Computed values

With r2SCAN+rVV10, we obtain for the NbN/Zn0.67Mg0.33O/NbN stack in short circuit ((0001)-oriented wurtzite film, N-terminated (111) electrodes) (8 cation layers thick, ordered alloy with zigzag minority-cation chains, rock-salt NbN strained to match the film, abrupt single-domain model, interface with the polarization pointing toward it) (remark: not checked against measurements; an electrode reconstructed) an area-normalised count of contacts from film zinc to electrode nitrogen of 7.3 per nm², a minimum Zn(film)–N(electrode) interatomic distance d_min of 2.01 Å, an average Zn(film)–N(electrode) contact distance of 2.01 Å, an area-normalised count of contacts from film magnesium to electrode nitrogen of 3.7 per nm², a minimum Mg(film)–N(electrode) interatomic distance d_min of 2.08 Å and an average Mg(film)–N(electrode) contact distance of 2.08 Å.